DFT results

Ba4CoNi3Ga8 in Cm by HISS (remark: doubtful: it includes the strain energy of another functional's geometry) → ΔH_mix relative to BaNiGa2 (Cmcm) and BaCoGa2 (Cmcm) -1.121 meV/atom
Ba4Co3NiGa8 in Cm by HSE06 (remark: doubtful: it includes the strain energy of another functional's geometry) → ΔH_mix relative to BaNiGa2 (Cmcm) and BaCoGa2 (Cmcm) -0.269 meV/atom